Crystal & Case & Theory & Remark & Result \\
\hline
CF$_4$ on the chlorinated monoclinic HfO$_2$ (-111) surface (Cl: 2.3 terminal, 6.9 bridging per nm²) & coverage 0.76 per nm², intact & ωB97M-V//r²SCAN+rVV10 & not checked against measurements & binding energy to the surface (negative if bound) -0.21 eV \\
GaP (F-43m) with Be on 1.56% of the Ga sites (3.9×10²⁰ cm⁻³) & periodic array of neutral dopants, at the undoped r2SCAN lattice, no spin-orbit coupling & LAK on r²SCAN geometries & not checked against measurements & valence band maximum relative to the Fermi level 0.130 eV; depth of E$_F$ below the CB edge 2.374 eV \\
amorphous mixed oxide of indium, gallium and zinc in the atomic proportions 2:3:1 & In atom (bonded to 6 O; 3.77 Å from the defect) at an O vacancy (charge 0; the missing O was bonded to 2 In, 1 Ga and 1 Zn; nearest metals Zn at 1.4 Å, In at 1.8 Å, In at 2.3 Å, Ga at 2.7 Å and Ga at 3.8 Å) & LAK on r²SCAN geometries & such values missed their lab check, which had only other elements; a learned potential made the glass & ¹¹⁵In quadrupolar coupling constant C_Q 165 MHz \\
interstitial nitrogen near the interface of SiO$_2$ on Si$_3$N$_4$ & 1.1 Å into the amorphous SiO2 from interface 2, bonded to 1 N + 1 Si at charge +1, bonded to 3 Si at charge -3 & HSE06 hybrid DFT & one site in one model; the defect moves or rebonds away from this site & net spin polarization N↑ − N↓ in charge state -2 1 Bohr magnetons; minimum bond length at the N atom (N–Si bond), charge state -2 1.684 Å; intrinsic atomic orbital (IAO) partial charge of N in charge state -2 -1.16 e; maximum Hirshfeld spin moment on a single atom (O), charge state -2 0.55 Bohr magnetons \\
LiNbO3-type lithium metatantalate & $\mathrm{Sr_{Ta}}$ & DD-RSH-CAM & - & nearest-neighbour Sr–O distance, charge state +3 2.30 Å; Δr(Sr) from the lattice site, q = +3 0.43 Å; nearest-neighbour Sr–O distance, charge state +1 2.28 Å; Δr(Sr) from the lattice site, q = +1 0.28 Å; nearest-neighbour Sr–O distance, charge state -3 2.27 Å; Δr(Sr) from the lattice site, q = -3 0.11 Å \\
HCOOH adsorbed on the MeCp-precovered Ru(0001) surface (1.9 MeCp/nm²) & 1.59 nm² cell & rev-vdW-DF2 & - & sum of net atomic Bader charges over the adsorbate -0.14 e; ΔΦ$_{ads}$ -0.20 eV; highest-frequency harmonic mode of the adsorbate 2965 cm⁻¹ \\
amorphous SiO$_2$ with a surface OH density of 4.1 nm⁻² & reaction O-H* + (O)2Zr(NEtMe)2* → (O)3Zr(NEtMe)* + HNEtMe (later ligand exchange; following O-H* + Zr(NEtMe)4 → O-Zr(NEtMe)3* + HNEtMe and then O-H* + O-Zr(NEtMe)3* → (O)2Zr(NEtMe)2* + HNEtMe; the grafted Zr is bonded to two O of the surface), 1.45 nm² cell & rev-vdW-DF2//r²SCAN+rVV10 & not checked against measurements; may be largely strain; one patch of a glass that a learned potential made & E(separated products) − E(initial state) 0.33 eV; ΔE$_{rxn}$ to the adsorbed products, prior to product desorption -0.52 eV; E$_{des}$ of the gas-phase product 0.85 eV \\
t-Hf$_{0.5}$Zr$_{0.5}$O$_2$ (001) slab in vacuum (P42/nmc, 6 cation layers) & indexed on a 3.6 × 3.6 × 5.2 Å cell, Hf and Zr in alternate planes, at -1.5% biaxial strain, bare & one-shot HSE06 on r²SCAN+rVV10 orbitals and geometries & not checked against measurements; it may have no barrier to the lower form; only metastable & surface energy γ (mean of both faces, relative to the equally strained crystal) 1.27 J/m^2; formation energy from unstrained monoclinic (P21/c) bulk 478.8 meV per cation \\